Calculated properties

monoclinic HfO2 (P21/c), Mn on Hf's site, net spin 3 μB at charge 0 and 4 μB at charge -1 by HISS -> mass-weighted atomic displacement between the relaxed 0 and -1 charge states 2.59 amu^½ Å, maximum atomic displacement between charge states 0 and -1 0.25 Å
wurtzite gallium mononitride, Ir_i, spin-polarized, total moment 0 μB at charge state +3 and 1 μB at charge state +2, not the lowest-energy structure but a metastable one at charge state +2 by DD-r2SCAN (remark: one charge is never the lowest (negative U)) -> mass-weighted atomic displacement between the relaxed +3 and +2 charge states 3.05 amu^½ Å, maximum atomic displacement between charge states +3 and +2 0.24 Å
alpha-quartz SiO2 (P3221), Nb on Si's site, net spin 1 μB at charge 0 and 2 μB at charge -1 by HISS -> mass-weighted atomic displacement between the relaxed 0 and -1 charge states 2.79 amu^½ Å, maximum atomic displacement between charge states 0 and -1 0.27 Å
beta-trisilicon tetranitride, Ir_i, net magnetization 0 μB (q = -1), 1 μB (q = -2) by HSE06 (remark: one charge is never the lowest (negative U)) -> mass-weighted atomic displacement between the relaxed -1 and -2 charge states 9.06 amu^½ Å, maximum atomic displacement between charge states -1 and -2 0.55 Å
diamond cubic elemental silicon, nearest-neighbor Se_Si–V_Si pair, net magnetization 1 μB (q = +1), 2 μB (q = 0) by HISS (remark: the spin is unsure) -> mass-weighted atomic displacement between the relaxed +1 and 0 charge states 3.72 amu^½ Å, maximum atomic displacement between charge states +1 and 0 0.30 Å
interstitial O near the interface of amorphous Al2O3 on amorphous InGaZn4O7, 5.4 Å into the amorphous Al2O3 from interface 2, bonded to 1 O at charge +2, bonded to 4 Al at charge -2 by HSE06 (remark: one site in one model; the glass itself may hold the carrier; the defect moves or rebonds away from this site; this method missed its lab check; includes rebonding) -> ΔQ between the relaxed geometries of charge states +2 and 0 18.7 amu^½ Å
α-aluminium oxide, Cr_Al, net magnetization 3 μB (q = 0), 4 μB (q = -1) by HSE06 -> mass-weighted atomic displacement between the relaxed 0 and -1 charge states 1.69 amu^½ Å, maximum atomic displacement between charge states 0 and -1 0.19 Å
near-interface H_i at the GaN(0001)/pseudomorphic Al0.25Ga0.75N interface, 5.0 Å into the Al0.25Ga0.75N from interface 1, the Ga face, (0001), of GaN against Al0.25Ga0.75N, bonded to 1 N at charge +1, bonded to 1 Al + 2 Ga at charge -1 by HSE06 (remark: one site in one model; this method missed its lab check; includes rebonding) -> ΔQ between the relaxed geometries of charge states +1 and -1 6.5 amu^½ Å
C (Fd-3m), Al on C's site, net spin 1 μB at charge 0 and 0 μB at charge -1 by HSE06 -> mass-weighted atomic displacement between the relaxed 0 and -1 charge states 0.38 amu^½ Å, maximum atomic displacement between charge states 0 and -1 0.05 Å
zinc-blende carborundum, Ni_Si, net magnetization 0 μB (q = +2), 1 μB (q = +1) by r²SCAN -> mass-weighted atomic displacement between the relaxed +2 and +1 charge states 0.64 amu^½ Å, maximum atomic displacement between charge states +2 and +1 0.05 Å
interstitial H near the interface of Si4O5N2 on Si(001), 0.5 Å into the amorphous Si4O5N2 from interface 1, bonded to 1 Si at charge +1, bonded to 1 Si at charge -1 by HSE06 (remark: one site in one model; includes a wider rearrangement of the stack; not converged with the cell's size; this method missed its lab check; includes rebonding) -> ΔQ between the relaxed geometries of charge states +1 and -1 7.2 amu^½ Å
wurtzite zinc monoxide, Pd_Zn, net magnetization 3 μB (q = +1), 2 μB (q = 0) by HISS -> mass-weighted atomic displacement between the relaxed +1 and 0 charge states 2.36 amu^½ Å, maximum atomic displacement between charge states +1 and 0 0.20 Å
near-interface carbon interstitial in SiO2/4H-SiC(11-20), amorphous SiO2 side of interface 1, depth 4.7 Å, bound to 2 O and 1 Si in the +2 charge state, 1 O and 2 Si in the -2 state by HSE06 (remark: one site in one model; includes a wider rearrangement of the stack; not converged with the cell's size; this method missed its lab check; includes rebonding) -> ΔQ between the relaxed geometries of charge states +2 and 0 20.7 amu^½ Å
interstitial O near the interface in model 2 of a-SiO2 on a-InGaZnO4, amorphous InGaZnO4 side of interface 2, depth 1.1 Å, bound to 2 In and 1 Zn in the +2 charge state, 2 In and 1 Zn in the -2 state by HSE06 (remark: one site in one model; the glass itself may hold the carrier; the defect moves or rebonds away from this site; not converged with the cell's size; this method missed its lab check; includes rebonding) -> ΔQ between the relaxed geometries of charge states 0 and -2 17.4 amu^½ Å
beta-Ga2O3 (C2/m), C on O's site, on the O site with 3 Ga neighbours at a mean 1.91 Å, net spin 1 μB at charge +3 and 0 μB at charge +2, in a metastable form at charge +3 by r²SCAN (remark: it has rearranged away from the named sites; one charge is never the lowest (negative U)) -> mass-weighted atomic displacement between the relaxed +3 and +2 charge states 2.81 amu^½ Å, maximum atomic displacement between charge states +3 and +2 0.18 Å
CuAu-I ordered In0.5Ga0.5As (#115), Ga_As, net magnetization 0 μB (q = 0), 1 μB (q = -1) by DD-r2SCAN -> mass-weighted atomic displacement between the relaxed 0 and -1 charge states 4.18 amu^½ Å, maximum atomic displacement between charge states 0 and -1 0.16 Å
interstitial-type H defect near the boundary of non-crystalline HfO2 on non-crystalline InGa3Zn2O8, within amorphous InGa3Zn2O8, 0.9 Å off interface 2, attached to 1 O in charge state q = +1, to 1 Hf and 2 Zn in charge state q = -1 by HSE06 (remark: one site in one model; one charge is only metastable; the glass itself may hold the carrier; this method missed its lab check; includes rebonding) -> ΔQ between the relaxed geometries of charge states +1 and -1 11.4 amu^½ Å
wurtzite AlN (P63mc), Y on Al's site next to a vacancy of Al, net spin 3 μB at charge 0 and 2 μB at charge -1 by DD-r2SCAN (remark: the spin is unsure) -> mass-weighted atomic displacement between the relaxed 0 and -1 charge states 1.22 amu^½ Å, maximum atomic displacement between charge states 0 and -1 0.12 Å
baddeleyite (zirconium oxide), S_O, at the O site with 3 Zr neighbors (average distance 2.09 Å), spin moment 0 μB in the +4 charge state and 1 μB in the +3 charge state by HSE06 (remark: it has rearranged away from the named sites; one charge is never the lowest (negative U)) -> mass-weighted atomic displacement between the relaxed +4 and +3 charge states 4.91 amu^½ Å, maximum atomic displacement between charge states +4 and +3 0.60 Å
zincblende GaP, substitutional Tc on the Ga site, net spin moment: 1 μB for charge +1, 0 μB for charge 0 by DD-r2SCAN -> mass-weighted atomic displacement between the relaxed +1 and 0 charge states 0.98 amu^½ Å, maximum atomic displacement between charge states +1 and 0 0.03 Å
InGaZnO4 (P2/m), vacancy of Zn next to interstitial H, with its cations ordered, net spin 1 μB at charge +2 and 0 μB at charge +1 by r²SCAN (remark: one charge would lose its carrier to a band) -> mass-weighted atomic displacement between the relaxed +2 and +1 charge states 1.94 amu^½ Å, maximum atomic displacement between charge states +2 and +1 0.15 Å
germanium-I, Cu_Ge, net magnetization 1 μB (q = -2), 0 μB (q = -3) by HSE06 -> mass-weighted atomic displacement between the relaxed -2 and -3 charge states 2.34 amu^½ Å, maximum atomic displacement between charge states -2 and -3 0.09 Å
zinc-blende Si0.5Ge0.5, nearest-neighbor C_Si–V_Si pair, ordered-alloy cell, N↑ − N↓ equivalent to 0 μB with defect charge 0 and 1 μB with defect charge -1 by HISS (remark: the same atoms are lower as another defect; the spin is unsure) -> mass-weighted atomic displacement between the relaxed 0 and -1 charge states 2.54 amu^½ Å, maximum atomic displacement between charge states 0 and -1 0.23 Å
N vacancy close to the SiO2/GaN interface for the two polar orientations of GaN, 1.3 Å into the GaN from interface 1 (Ga-face (0001) GaN against SiO2), site bonded to 4 Ga by HSE06 (remark: one site in one model; one charge is only metastable; the defect moves or rebonds away from this site; includes a wider rearrangement of the stack; this method missed its lab check; includes rebonding) -> ΔQ between the relaxed geometries of charge states -1 and -3 24.7 amu^½ Å